crystal & functional & remark & E$_{th}$ (thermochemical, 0 K) [eV] \\
\hline
gas-phase ion-pair formation e⁻ + Mo(vinyl)F5 → MoF5⁻ + C2H3⁺ + e⁻ & PBE0-D3(BJ)//ωB97X-D3(BJ) & not checked against measurements & 6.89 \\